Computed values

Zr6Ti12O (R-3m, #166), (12-32) face by r²SCAN -> surface formation energy 2.0 J m-2
Ti2NbO (Cmmm, #65), (021) face by r²SCAN -> surface formation energy 2.2 J m-2
hcp Dy, (10-10) face by r²SCAN -> surface formation energy 1.1 J m-2
Ba6ZrS8 (Fm-3m, #225), (110) face by r²SCAN -> surface formation energy 0.7 J m-2
ScCu3Ga2 (P63/mmc, #194), (11-20) face by r²SCAN -> surface formation energy 1.3 J m-2
HoNiCu4 (Cmmm, #65), (131) face, no spin by r²SCAN -> surface formation energy 1.7 J m-2
CsGdCdTe3 (Cmcm, #63), (010) face by r2SCAN+rVV10 -> surface formation energy 0.3 J m-2
Mg3CuGa3 (C2/m, #12), (010) face by r²SCAN -> surface formation energy 0.9 J m-2
Sc5Ga2Sb (Cmcm), (112) surface by r2SCAN+rVV10 -> surface formation energy 1.4 J m-2
Ag2CdSiS4 (Pna21, #33), (100) face by r²SCAN -> surface formation energy 0.3 J m-2
Lu3Fe7Co2 (R-3m), (11-20) surface by r²SCAN -> surface formation energy 2.0 J m-2
W2Mo3Si3 (Ibam, #72), (011) face by r²SCAN -> surface formation energy 2.4 J m-2
hexagonal Nb5Si3, (11-22) face by r²SCAN -> surface formation energy 2.1 J m-2
Mo5SiB2 (I4/mcm, #140), (001) face by r²SCAN -> surface formation energy 2.8 J m-2
Li2MnSiS4 (I-4, #82), (100) face by r²SCAN -> surface formation energy 0.7 J m-2
SrZnPF (P4/nmm), (101) surface by r²SCAN -> surface formation energy 0.8 J m-2
Ca2Hf7O16 (R-3, #148), (0001) face by r²SCAN -> surface formation energy 1.3 J m-2
La4GaSi3 (Pmm2), (001) surface by r²SCAN -> surface formation energy 0.7 J m-2
VNi2P3 (Pnma, #62), (011) face, no spin by r²SCAN -> surface formation energy 1.0 J m-2
Ba2Nb5O9 (P4/mmm, #123), (101) face by r²SCAN -> surface formation energy 1.5 J m-2
Sr2FeAl3O8 (P21, #4), (001) face by r2SCAN+U -> surface formation energy 1.2 J m-2
NdBiAl2O6 (Imm2, #44), (112) face by r2SCAN+rVV10 -> surface formation energy 1.6 J m-2
Hf5Sn3B (P63/mcm, #193), (10-10) face by r²SCAN -> surface formation energy 1.4 J m-2
Mg2ZrIn3 (P4/mmm, #123), (103) face by r²SCAN -> surface formation energy 0.7 J m-2